Simulation summary

crystal; space group; case; method; incompressibility [GPa]
AgCd2AlSe4; P1; ordered P1 structure with 58% unlike-atom pairs; PET-OMat-S (machine-learned potential); 40
Ag5SbO4S; P4/nmm; -; SevenNet-l3i5 (machine-learned potential); 47
WCu7; Fm-3m; -; DFT (r2SCAN); 176
Cs4MgAs2; R-3m; -; SevenNet-0 (machine-learned potential); 8
PdNi5; C2/m; -; MACE-MPA-0 (machine-learned potential); 201
Ga3Se2S; P3m1; at 3 GPa; r²SCAN+D3(BJ); 56
C4H10F4SiS2; P2_1/c; -; rVV10; 15
HfTiNbGe; P4mm; -; PET-MAD-S 1.6 (machine-learned potential); 121
Ir2PtAl3; P4/mmm; -; SevenNet-l3i5 (machine-learned potential); 221
vacancy-ordered double perovskite Rb2SeBr6; -; -; DFT (PBEsol); 14
NbCoSi; R-3m; -; hybrid DFT (HSE06); 194
FeInO4; P21/c; -; MACE-MPA-0 (machine-learned potential); 125